MgCd2Se3(10-10) surface [P-3m1, #164], film thickness 10.3 Å / r²SCAN / ionization potential (IP): 5.17 eV
CaMg2AsSb(11-20) surface [P3m1, #156], film thickness 6.7 Å / r2SCAN+rVV10 / ionization potential (IP): 4.67 eV
NiWO4(001) surface [P21/c, #14], film thickness 5.0 Å / PBEsol+U / ionization potential (IP): 6.81 eV
Ag2Cu3F8(110) surface [C2/m, #12], film thickness 10.2 Å / HSE / ionization potential (IP): 7.95 eV
Rb2ZrCl4Br2 [C2/m], (010) surface, 10.9 Å film / rev-vdW-DF2 / ionization potential (IP): 7.06 eV
Sr2RuH6(110) surface [Fm-3m, #225], film thickness 10.6 Å / GGA-PBEsol / ionization potential (IP): 3.93 eV
TaMoReSe6 [Cm, #8], free-standing 2D crystal, layer count 3 / HSE12 (remark: doubtful) / ionization potential (IP): 5.47 eV
AlPS4 [C2/m, #12], free-standing 2D crystal, layer count 2 / r2SCAN+D3(BJ) / ionization potential (IP): 6.43 eV
BiNO4 [Aem2, #39], free-standing 2D crystal, layer count 2 / r2SCAN+D3(BJ) / ionization potential (IP): 8.55 eV
LiCdPSe4(100) surface [I-4, #82], film thickness 12.4 Å / DFT-LDA / ionization potential (IP): 5.93 eV
Sb6STe8, free-standing 2D crystal / DFT-LDA (remark: doubtful) / ionization potential (IP): 5.39 eV
RbTlAu2I4(010) surface [I222, #23], film thickness 4.3 Å / GGA-PBEsol / ionization potential (IP): 5.60 eV
ordered W0.75Mo0.25S2 [Pm, #6], free-standing 2D crystal, 1L / rev-vdW-DF2 / ionization potential (IP): 5.97 eV
Pb6Se5(010) surface [C2/m, #12], film thickness 6.3 Å / HISS (remark: doubtful: this k-mesh is coarse for a metal) / ionization potential (IP): 5.18 eV
InSbSe [Pm, #6], free-standing 2D crystal, layer count 4 / r2SCAN+D3(BJ) (remark: doubtful) / ionization potential (IP): 3.87 eV
SrBeAsH(11-20) surface [P3m1, #156], film thickness 5.9 Å / r²SCAN / ionization potential (IP): 4.17 eV
ZnAs2F12 [P-1], sheet, 2 layers / r2SCAN+D3(BJ) / ionization potential (IP): 11.17 eV
Na4InBr5(100) surface [I4/m, #87], film thickness 9.6 Å / GGA-PBEsol / ionization potential (IP): 4.78 eV
Ti3Pt2NiGe3(11-20) surface [P3m1, #156], film thickness 8.2 Å / DFT-LDA / ionization potential (IP): 4.17 eV
ordered Mg0.5Zn0.5S0.75Te0.25(010) surface [Cm, #8], film thickness 8.0 Å / GGA-PBEsol / ionization potential (IP): 6.02 eV
BaCuCoF6(100) surface [C2, #5], film thickness 5.6 Å / HSE / ionization potential (IP): 6.88 eV
Ba2Cu2HfS5 [C2/m], (010) surface, 3.9 Å film / GGA-PBEsol / ionization potential (IP): 4.75 eV
AgCuF6(11-20) surface [R-3, #148], film thickness 7.9 Å / r²SCAN / ionization potential (IP): 8.99 eV
VGeO4 [I41md], (110) surface, 4.4 Å film / r²SCAN / ionization potential (IP): 5.82 eV